Calculated properties

LaPdAl (C2/m) by HSE06 => atomic volume 23.2 Å3/atom